At the DFT (PBEsol) level, monoclinic YScN2 [#12] shows a volume of 12.8 Å³ per atom.
According to rSCAN, orthorhombic In7N2P3As2 [#44] has a volume of 23.1 Å³ per atom.
At the DFT (PBEsol) level, monoclinic ordered MnSe0.5Te0.5 [#8] (biaxial ε∥ = +1%, (010) plane) shows a volume of 25.7 Å³ per atom.
At the PBE+D3(BJ) level, BiSbTe3 [Cm] shows a volume of 31.7 Å³ per atom.